Computed values

* amorphous Sc2O3/SiGe gate stack: r2SCAN (remark: a learned potential made the glass; this method failed its lab check) dielectric film density 3.718 g/cm^3, optical permittivity of the dielectric 4.258
* amorphous Sc0.9Ta0.1O1.6/4H-SiC gate stack: r2SCAN (remark: a learned potential made the glass) dielectric film density 4.354 g/cm^3, optical permittivity of the dielectric 4.284
* amorphous Al0.8Dy0.2O1.5/Ge gate stack: r2SCAN (remark: a learned potential made the glass; this method failed its lab check) dielectric film density 4.240 g/cm^3, optical permittivity of the dielectric 2.916
* amorphous Al0.7Si0.3N1.1/GaN gate stack: r2SCAN (remark: a learned potential made the glass) dielectric film density 2.950 g/cm^3, optical permittivity of the dielectric 4.165
* amorphous Nb0.9Hf0.1O2.45 on monolayer WS2: r2SCAN (remark: a learned potential made the glass; this method failed its lab check) dielectric film density 4.241 g/cm^3, optical permittivity of the dielectric 4.220
* amorphous Al0.9Si0.1O1.55/Si gate stack: r2SCAN (remark: a learned potential made the glass; this method failed its lab check) dielectric film density 2.859 g/cm^3, optical permittivity of the dielectric 2.587
* amorphous Ti0.7Si0.3O1.22N0.52 on GaN: r2SCAN (remark: a learned potential made the glass) dielectric film density 3.204 g/cm^3, optical permittivity of the dielectric 4.787
* amorphous Al0.7Ta0.3O1.8 on monolayer MoTe2: r2SCAN (remark: a learned potential made the glass; this method failed its lab check) dielectric film density 4.653 g/cm^3, optical permittivity of the dielectric 3.093
* amorphous Ti0.7Ga0.3O1.85/ML MoTe2 gate stack: r2SCAN (remark: a learned potential made the glass; this method failed its lab check) dielectric film density 3.751 g/cm^3, optical permittivity of the dielectric 4.312
* amorphous BNbO4/Si gate stack: r2SCAN (remark: a learned potential made the glass; this method failed its lab check) dielectric film density 2.936 g/cm^3, optical permittivity of the dielectric 3.116
* amorphous Sc0.9Si0.1O1.55/Si3Ge gate stack: r2SCAN (remark: a learned potential made the glass; this method failed its lab check) dielectric film density 3.573 g/cm^3, optical permittivity of the dielectric 3.965
* amorphous Al0.9La0.1O1.5/Ge7Sn gate stack: r2SCAN (remark: a learned potential made the glass; this method failed its lab check) dielectric film density 3.393 g/cm^3, optical permittivity of the dielectric 2.827
* amorphous Nb0.6Ge0.4O2.3/Si gate stack: r2SCAN (remark: a learned potential made the glass; this method failed its lab check) dielectric film density 3.719 g/cm^3, optical permittivity of the dielectric 3.417
* amorphous TiO2/SiGe gate stack: r2SCAN (remark: a learned potential made the glass; this method failed its lab check) dielectric film density 3.211 g/cm^3, optical permittivity of the dielectric 4.547